CH3CO adsorbed on the Ru (10-15) facet by rev-vdW-DF2 → closest C(ads)–Ru(surf) contact 2.07 angstrom, closest O(ads)–Ru(surf) contact 2.06 angstrom, d_C–H of the adsorbed species 1.10 angstrom, intra-adsorbate C–C bond length 1.50 angstrom, d_C–O of the adsorbed species 1.34 angstrom